{"formula": "Hf0.5Zr0.5O2 + 12.5 at.% Sc (cation basis), orthorhombic Pbca, antipolar, with 3.12% of O sites empty to balance the dopant charge", "case": "coherent with the (001) plane of the polar phase at -2% biaxial strain, in its own most stable orientation, one SQS supercell (Hf14Zr14Sc4O62)", "xc": "r2SCAN+rVV10", "ECN(Sc)": 6.4, "average bond length lav of Sc [angstrom]": 2.134, "ECN(Hf)": 6.7, "average bond length lav of Hf [angstrom]": 2.122, "ECN(Zr)": 6.5, "average bond length lav of Zr [angstrom]": 2.135}